According to r2SCAN meta-GGA, SiC in P42/mnm has a lowest optical phonon frequency at Γ (imaginary shown as negative) of 156.3 1/cm, a directionally averaged lattice thermal conductivity κL at 300 K of 427.4 W/m-K, a phonon thermal conductivity perpendicular to the c-axis at 300 K of 363.8 W/m-K, a lattice contribution to the c-axis thermal conductivity at 300 K of 554.5 W/m-K and a mean κ_lat of the monoisotopic crystal at T = 300 K of 466.3 W/m-K. Experiment gives SiC (4H, P63mc) a thermal conductivity of 4.9 W/(cm K) (very high purity, lightly n-type). Experiment gives SiC (6H, P63mc) a thermal conductivity of 490 W/(m K) (single crystal, in the basal plane, 300 K, high purity) and a thermal conductivity of 273 W/(m K) (single crystal, along c, 300 K, semi-insulating).

According to rVV10+U, cubic BaFeO3 in Pm-3m (remark: without LO-TO splitting) has a highest-frequency Γ mode without LO–TO splitting of 420 1/cm.

At the HSE03 level, monoclinic MgRuGe2O6 in C2/m (same cell size and shape as MgRuPb2O6) shows a density of states within about 0.2 eV of the Fermi energy of 0.164 states/eV per atom, a spin polarization near the Fermi level of -4.50 % and a largest local magnetic moment (spin contribution) of 1.046 μB.

According to HSE06 hybrid DFT, MgZnCd2Te4 in Cm (-1.5% biaxial strain in the (010) plane) has a computed band-gap energy of 1.97 eV.